DFT results

With DFT (r2SCAN), we obtain for ZnLuPO in R-3m a r2SCAN gap without the coupling of 1.32 eV.